Simulation summary

Within r2SCAN, Sn_Ga accompanied by added H near the interface of an a-SiO2 layer on a-InGaZnO4 (model #2) (z = 6.3 Å into amorphous InGaZnO4, with z = 0 at interface 1) (remark: one site in one model; not checked against measurements) is found to have a binding energy (positive if bound) relative to interstitial H 5.0 Å into the amorphous InGaZnO4 (Fermi level at the VBM of amorphous InGaZnO4) of 0.52 eV and a binding energy (positive if bound) relative to interstitial H 5.0 Å into the amorphous InGaZnO4 (Fermi level at the CBM of amorphous InGaZnO4) of 0.52 eV.